Simulation summary

adsorbed CHCHCHCHCH on Ru(10-11) | rev-vdW-DF2 | shortest C–Ru bond length between adsorbate and surface 2.06 Å | shortest H–Ru bond length between adsorbate and surface 1.88 Å | longest C-C bond length in the adsorbate 1.46 Å | intra-adsorbate C–H bond length 1.19 Å